DFT results

Rb₃La₂AcTe₆ (C2/m) was studied in r²SCAN+rVV10, where its field gradient Vzz (La) equals 1.69 ×10²¹ V/m², its field gradient's asymmetry (La) equals 0.01, its quadrupole coupling size (La) equals 8.40 MHz, its highest NQR line (La) equals 1.80 MHz, its field gradient Vzz (Ac) equals 6.09 ×10²¹ V/m² and its field gradient's asymmetry (Ac) equals 0.02.